Simulation summary

crystal; space group; case; theory; remark; result
InP(110) (initially clean) + 2.0 HBr(ads) per nm²; -; reaction HBr(g) → HBr(surface, split or whole), surface unit cell of 1.47 nm²; HSE06//r2SCAN+rVV10; r2SCAN+rVV10 missed its lab check on metals; "mean reaction energy (from zero up to this coverage) -1.61 eV; mean reaction energy (from 0.7 per nm² up to this coverage) -1.67 eV"
two-atom system of uncharged He and Fe in free space; -; lowest state found, referenced to the free atoms; scalar-relativistic Hartree-Fock; not checked against measurements; "interaction energy (2 Å apart) 0.841 eV; interaction energy (2.2 Å apart) 0.573 eV; interaction energy (2.4 Å apart) 0.386 eV; interaction energy (2.6 Å apart) 0.256 eV; interaction energy (2.8 Å apart) 0.168 eV; interaction energy (3 Å apart) 0.109 eV"
I_S defect in a free-standing 1T-SnS2 monolayer; -; -; DFT-HSE06; such values missed their lab check; "transition level above valence band (+1/0) 2.01 eV; transition level below conduction band (+1/0) 0.51 eV; transition level relative to the vacuum level (+1/0) -5.43 eV"
alpha-germanium; -; C_i, at the measured lattice, charge +1, C2v symmetry, local vibrational mode: the highest of 2, mainly a stretch of Ge-C; DFT-r2SCAN; -; isotope shift of the harmonic wavenumber (¹³C in place of ¹²C at the defect's C) -26.5 cm-1
hydroxylated α-Al2O3(0001) (15.3 bridging OH/nm²); -; B atom (bonded to 3 Br, and to O of the surface) of intact adsorbed BBr3, 0.73 nm⁻² coverage; HSE06 ΔSCF on r2SCAN+rVV10 geometries; "not checked against measurements; a bond of the surface opens"; core-level B 1s binding-energy shift (relative to B bonded to 3 Br in gaseous BBr3) -2.44 eV
gaseous Sn(CH2SiMe3)Cl3; -; name: trichloro(trimethylsilylmethyl)tin; B2GP-PLYP-D3(BJ)//ωB97X-D3(BJ); "not checked against measurements; the ion is at best metastable"; adiabatic ionization energy 9.53 eV
bare RuAl(110); -; O atom (bonded to H and O) of intact adsorbed H2O2, coverage 1.00 per nm²; PBEsol ΔSCF on r2SCAN+rVV10 geometries; "its lab check passed, but had no case like this; at best metastable, as a reacted form is lower"; core-level O 1s binding energy (from the Fermi level, calibrated to one measured line) 531.61 eV
individual Co atom on the (111) surface of Cu; -; -; transition-state theory on RPBE with r2SCAN+rVV10's prefactor; "the same calculation in r2SCAN+rVV10 missed its lab check on barriers; only a scale, as the barrier is under 3 kT"; "rate per path of hopping in the easiest direction (25 °C) 4.1e+11 s⁻¹; rate per path of hopping in the easiest direction (100 °C) 5.7e+11 s⁻¹; rate per path of hopping in the easiest direction (250 °C) 8.3e+11 s⁻¹; rate per path of hopping in the easiest direction (400 °C) 1e+12 s⁻¹"
dititanium nitride; P42/mnm, #136; Co_N; PBEsol on r2SCAN geometries; not checked against measurements; solution energy (against bulk Co and N2) 6.24 eV
bare (-111)-oriented monoclinic HfO2 surface; -; ordered monolayer of the carboxylic acid C12H24O2 (R-COOH → RCOO* + H*, R = undecyl, H* on a surface anion), grafting density 4.58 molecules/nm², 2 per simulation cell; r2SCAN+rVV10 on rev-vdW-DF2 geometries; not checked against measurements; reaction energy per molecule (from the uncoated surface and the gas, negative if favourable) -3.12 eV
gas-phase ion-pair formation e⁻ + YMe2 → YMe⁺ + CH3⁻ + e⁻; -; -; B2GP-PLYP-D3(BJ)//ωB97X-D3(BJ); not checked against measurements; thermochemical threshold energy at 0 K 8.45 eV
MoSSe/WSe2 van der Waals bilayer (AbA BcB, upper layer ordered S-Mo-Se from the interface); -; stacking notation starts at the bottom, capitals mark anions, common in-plane lattice imposed on the layers; HSE06-D3(BJ) on r2SCAN+rVV10 geometries; not checked against measurements; electrostatic potential step (vacuum above minus below) 631.7 mV
P in place of one Al atom 2.9 Å below the Al-terminated NiAl(100) surface; -; -; rev-vdW-DF2; "this method missed its lab check on pure metals; reference state: run without spin, though it may be magnetic"; segregation energy (from the like site 5.7 Å deep, negative if this site is favored) 0.10 eV
InGaZnO4; P2/m; interstitial N, Ga and Zn ordered in rows, charge +1, spin 1, about Cs symmetry, nucleus: In with 5 O at 2.09 to 2.26 Å and 1 N at 2.26 Å, 2.26 Å from the atom with the most spin, mean of 2 alike; DD-PBE0 on HSE06 geometries; "this charge is never the stable one; the isotropic part lacks core polarization"; "isotropic ¹¹⁵In hyperfine coupling a 51.6 MHz; axial ¹¹⁵In hyperfine coupling b (A∥ = a + 2b) 12.8 MHz"
gas-phase electron–Si(SiCl3)Cl2 collision process yielding the Si(SiCl3)Cl⁺ fragment ion, a neutral Cl atom and 2 free electrons; -; -; B2GP-PLYP-D3(BJ)//ωB97X-D3(BJ); not checked against measurements; thermochemical threshold energy at 0 K 11.86 eV
gaseous RuH2(CO)4⁺; -; doublet, rearranged, cation of: tetracarbonyldihydridoruthenium; ωB97X-D3(BJ); -; "Hirshfeld charge on the Ru atom 0.34 e; Hirshfeld charge on each H atom 0.06 e; Hirshfeld spin population on the Ru atom 0.79; Hirshfeld spin population on each H atom 0.03"
clean Mo(110); -; "O atom (in C4O4W; bonded to C and W) of the adsorbed product of the step W(CO)5* → W(CO)4* + CO* (earlier: W(CO)6 dissociates at its bond to CO), 0.89 nm⁻² coverage"; r2SCAN ΔSCF on r2SCAN+rVV10 geometries; "its lab check passed, but had no case like this; the product may have lower forms"; core-level O 1s binding energy (from the Fermi level, calibrated to one measured line) 531.05 eV
gas-phase dissociative electron attachment e⁻ + Ru(CO)3(NCMe) → Ru(CO)3⁻ + MeCN; -; NCMe: acetonitrile; r2SCAN-D4//ωB97X-D3(BJ); not checked against measurements; thermochemical threshold energy at 0 K -0.47 eV
the gas-phase dissociation 1,2,4,5-C6H2F4⁺ → C6HF4⁺ (SMILES Fc1[c]c(F)c(F)cc1F) + H; -; parent molecule: 1,2,4,5-tetrafluorobenzene; ωB97M-V//ωB97X-D3(BJ); "not checked against measurements; a ground state's spin is unsure; spin-contaminated"; dissociation energy at 0 K 5.30 eV
glassy TiO2; -; reaction Ti-O + HF → Ti-F + H-O of one molecule with one Ti-O bond, one typical bond, r = 1.95 Å, θ(Ti–O–Ti) = 107°/135° to it, nearest neighbors of attacked Ti: 6 O, of leaving O: 3 Ti; r2SCAN+rVV10; "this method missed its lab check on reaction energies; a learned potential made the glass; other bonds change too; the search is unsure in glasses with a metal; the molecule splits at another bond first; the attacked bond doesn't fully break"; "free energy of reaction (each gas at 1 bar, 25 °C) 0.56 eV; free energy of reaction (each gas at 1 bar, 400 °C) 1.16 eV; free energy of reaction (each gas at 1 bar, 900 °C) 1.93 eV"
a-Ta2O5 (4.7 OH/nm²); -; MoO2Cl2 adsorbed, 1.27 nm² surface unit cell; optB88-vdW//r2SCAN+rVV10; "not checked against measurements; includes a surface proton's move; one patch of a glass that a learned potential made; the slab has a lower form"; molecular adsorption energy (negative if bound) -1.67 eV
amorphous mixed oxide of indium, gallium and zinc in the atomic proportions 1:3:6; -; Zn atom (bonded to 4 O at 1.91 to 1.99 Å), pristine structure from quench run 2; DFT-r2SCAN; "such values missed their lab check; a learned potential made the glass"; "quadrupole coupling C_Q of ⁶⁷Zn -13.9 MHz; field-gradient asymmetry η 0.84"
alpha-quartz SiO2(0001) bearing 9.7 geminal silanol groups per square nanometer; -; "N atom (in C12H31N4W; bonded to C and W; N-C 1.45 Å, N-W 1.76 Å) of reacted W(NtBu)2(NMe2)2 (turned into C12H31N4W (with H from the slab, on O)), 0.70 nm⁻² coverage"; HSE06 ΔSCF on r2SCAN+rVV10 geometries; "its lab check passed, but had no case like this; other products may be lower"; core-level N 1s binding energy (from the vacuum level of the adsorbate-free surface, calibrated to one measured line) 402.75 eV
reaction CHC* → CH* + C* on Ni/Si-terminated NiSi(010) (axes b < a < c); -; -; rev-vdW-DF2; "this method missed its lab check; the saddle has no imaginary mode on a rigid slab; the barrier may be too low, as DFT didn't follow the whole path"; activation barrier from the adsorbed reactant 0.83 eV
clean Ru(0001); -; "reaction HfI4 → HfI4* (between the inhibitors) at a full inhibitor layer of ethanol (bound by EtOH → C2H5O* + ½ H2; 5.7 per nm²), less one molecule per cell,, 1.57 nm² surface unit cell"; optB88-vdW//r2SCAN+rVV10; "not checked against measurements; the inhibitors move aside, over an unknown barrier; the top may be a constrained point on the way into the layer"; transition-state energy (relative to the separated reactants) -0.65 eV
ion-pair production in the gas phase (e + CHF2CF2CH2F → CHF2CFCH2F⁺ + F⁻ + e); -; parent molecule: 1,1,2,2,3-pentafluoropropane; B2GP-PLYP-D3(BJ)//ωB97X-D3(BJ); not checked against measurements; thermochemical threshold energy at 0 K 10.33 eV
gaseous GaHI; -; name: hydridoiodogallium; binary-encounter-Bethe (BEB) theory on Hartree-Fock orbitals with an ωB97M-V threshold; not checked against measurements; "total electron-impact ionization cross section at 10 eV 0.277 Å²; total electron-impact ionization cross section at 12 eV 1.28 Å²; total electron-impact ionization cross section at 15 eV 3.02 Å²; total electron-impact ionization cross section at 20 eV 5.33 Å²; total electron-impact ionization cross section at 30 eV 7.76 Å²; total electron-impact ionization cross section at 50 eV 9.07 Å²"
an O vacancy holding one H in amorphous In-Ga-Zn oxide (In:Ga:Zn = 2:1:3); -; mean over sites, Fermi level at the conduction band minimum, against ½O2 and ½H2; HISS; "a learned potential made the glass; not checked against measurements; some of its traps are shallow in r2SCAN, and may ionise in a larger cell"; formation energy (charge -1) 4.49 eV
gaseous MnCp(OH)⁺; -; quintet, cation of: (cyclopentadienyl)(hydroxo)manganese; ωB97X-D3(BJ); -; "shortest Mn-C distance (center to ligand) 2.184 Å; longest Mn-C distance (center to ligand) 2.312 Å; Mn-O distance 1.742 Å; Cp-Mn-O angle 150 degrees"
zinc-blende SiGe; F-43m; S on Si's site, an ordered alloy, net spin 0 μB at charge +2 and 1 μB at charge +1; DD-r2SCAN; such values missed their lab check; "vertical emission energy if radiative (electron capture at charge +2) 0.73 eV; vertical photoionization energy (electron release from charge +1) 0.79 eV; vertical emission energy if radiative (hole capture at charge +1) 0.31 eV; vertical photoionization energy (hole release from charge +2) 0.37 eV"
HfO2:Sm (Pca2₁, 6.25% cation-site substitution, 1.56% of O sites vacant for charge balance); -; zero stress, single Hf30Sm2O63 SQS cell, homogeneous polarization switching with polar and spacer layers interchanged; r2SCAN+rVV10; not checked against measurements; "energy of the reversed state relative to the start, with the dopants left in place 21.3 meV per formula unit; spontaneous polarization (half the charge switched along c) 48.6 μC/cm²"
gas-phase oxidative addition Mo(CH2CHCH2)Cp(CO) + CH3OH → MoH(CH2CHCH2)(CH3O)Cp(CO); -; -; transition-state theory with Eckart tunneling on ωB97M-V//ωB97X-D3(BJ); "this method missed its lab check on rates; part of the path wasn't followed, so the barrier may be higher; may be far slower at low pressure"; "log10 of the reaction probability per collision (100 °C, high-pressure limit) -8.3; log10 of the reaction probability per collision (200 °C, high-pressure limit) -7.9; log10 of the reaction probability per collision (300 °C, high-pressure limit) -7.5; log10 of the reaction probability per collision (400 °C, high-pressure limit) -7.3"